First-principles data

rev-vdW-DF2 gives As₂Br₂SSe in Pm a hole mass (harmonic mean over directions) of 1.333 m_e.
rev-vdW-DF2 predicts that sodium hydrogen selenide (NaHSe) in Ama2 has a mean electron effective mass of 0.30 electron masses.
DD-r2SCANH gives Y3ScO6 in R-3 (+2.25% biaxial strain in the (10-10) plane) a calculated smallest direct gap of 6.917 eV.
HSE06+D3 gives ClHSTi in R3m ((0001)-plane biaxial strain: +1.6%) a volume of 15.0 Å³ per atom.
LDA predicts that C₁₀H₆S₂ in P-1 (remark: doubtful: it includes the strain energy of another functional's geometry) has a formation energy of 0.13 eV per atom.
PET-OMat-S (machine-learned potential) predicts that AlCuNi₂ in P4/mmm has an elastic constant C44 of 121.3 GPa, a Poisson's ratio (Hill average) of 0.296, a longitudinal speed of sound in a polycrystal of 6.067 km/s, a transverse speed of sound in a polycrystal of 3.267 km/s and an elastic Debye temperature of 480.9 K.
r2SCAN+rVV10 predicts that Ti2Sn in P63/mmc (-3% uniaxial strain along [11-20]) has a calculated band gap of 0.00 eV.
HSE06 gives AsB₂N in P-4m2 a calculated smallest direct gap of 0.960 eV, a shear modulus (Hill average) of 184.8 GPa, a Young's modulus (Hill average) of 435.5 GPa, an elastic constant C11 of 488.8 GPa, an elastic constant C12 of 66.85 GPa and an elastic constant C13 of 115.2 GPa.
optB88-vdW predicts that lanthanum tantalate (LaTaO₄) in I4₁/a (external pressure of 5 GPa) has a calculated smallest direct gap of 4.705 eV.
PBEsol predicts that Zr4RuGa in P4/mcc has a formation energy of -0.40 eV per atom.
PBEsol gives Ga₂Y₃Zn in I4/mmm a density of states within about 0.4 eV of the Fermi level of 0.593 states/eV per atom.
MVS gives N₃Ti₂Zr in I4/mmm (under uniaxial strain of -2.25% in the [110] direction) a density of states within about 0.2 eV of the Fermi level of 0.370 states/eV per atom.
PBEsol predicts that GeMgO₆Te in P312 has a bulk modulus of 131 GPa.
mBJ gives Ag₂HfO₆S in Fm-3m a mean electron effective mass of 0.53 electron masses.
PBEsol gives HoMn2 in Fd-3m a formation energy of 0.16 eV per atom.
TASK gives C₁₄H₁₄Cl₂HgN₂O in P-1 (remark: doubtful) a mean electron effective mass of 5.16 electron masses.
r2SCAN gives InVO4 in I41/a (on the lattice of ScVO4) a mean distance to the nearest neighbour of 1.805 Å and a mean distance from the In site to its 8 nearest neighbours of 2.241 Å.
evGW0@r2SCAN gives N₃PSi₂ in P2₁ an onset of strong absorption (10 per μm) of 3.872 eV, a reflectance at 589 nm of 20.13 %, a refractive index at 589 nm of 2.628, an extinction coefficient at 589 nm of 0.000, a refractive index at 193 nm of 3.019 and an extinction coefficient at 193 nm of 1.328.
PBEsol predicts that Al₂Li₃PdZr₂ in P3m1 (lattice parameters set to Zr₂PdCu₃Al₂ values) has a density of states within about 0.2 eV of the Fermi level of 0.652 states/eV per atom.
PBEsol predicts that La3Cu2 in I4/mmm has a density of states within about 0.2 eV of the Fermi level of 1.108 states/eV per atom, a shear modulus (Hill average) of 21.17 GPa, a Young's modulus (Hill average) of 54.16 GPa, an elastic constant C11 of 74.38 GPa, an elastic constant C12 of 37.85 GPa and an elastic constant C13 of 27.08 GPa.
GW (G0W0 from r2SCAN) predicts that BaNbO₆ScSr in R3 has a calculated smallest direct gap of 4.654 eV.
TASK predicts that ScMn6Al2Ge4 in P-6m2 (spins alternating (0001) planes) has a density of states within about 0.4 eV of the Fermi level of 0.635 states/eV per atom and a largest spin moment on one atom of 2.792 μB.
HSE06 predicts that FeTa₂Zn in P4/mmm has a density of states within about 0.2 eV of the Fermi level of 0.442 states/eV per atom and a mean Fermi velocity of 5.401 10⁵ m/s.
r2SCAN predicts that CoFeGa₂Ir₂Zr₂ in P-4m2 (remark: doubtful) has a volume of 15.2 Å³ per atom.